Calculated properties

[PET-MAD-S 1.6 (machine-learned potential)] Ta4Mo5 (No. 139): bulk elastic modulus = 171 GPa
[HSE06] YScIr6B (No. 216): bulk elastic modulus = 262 GPa
[r2SCAN] Sc2Co3In (P63/mmc) (remark: doubtful): bulk elastic modulus = 112 GPa
[PET-OMAD-S (machine-learned potential)] AgNbS3 (No. 63): bulk elastic modulus = 92 GPa
[PET-OMAD-S+D3(BJ) (machine-learned potential)] Li2HgSnS3Te (No. 8): bulk elastic modulus = 40 GPa
[PBEsol] Sc6Pd2GaSn3 (No. 107): bulk elastic modulus = 85 GPa
[PET-OMat-S (machine-learned potential)] TaPt2Ni (No. 59): bulk elastic modulus = 247 GPa
[PET-OMat-S (machine-learned potential)] NbRhCuIn (No. 216): bulk elastic modulus = 163 GPa
[SevenNet-l3i5 (machine-learned potential)] Pd5Sn (R32): bulk elastic modulus = 159 GPa
[r2SCAN] MgHgO2 (R-3m): bulk elastic modulus = 107 GPa
[SevenNet-0+D3(BJ) (machine-learned potential)] Ti2TeSe6 (C2/m): bulk elastic modulus = 33 GPa
[PET-OMAD-S+D3(BJ) (machine-learned potential)] CaCdI4 (C2/m): bulk elastic modulus = 20 GPa
[MACE-MPA-0 (machine-learned potential)] Ti3Co2Ni (No. 15): bulk elastic modulus = 158 GPa
[SevenNet-l3i5 (machine-learned potential)] Sc2CuAl (No. 123): bulk elastic modulus = 87 GPa
[HSEsol] Sc2InAlC (No. 123): bulk elastic modulus = 117 GPa
[PBEsol] TiCo2Al2 (I4mm): bulk elastic modulus = 166 GPa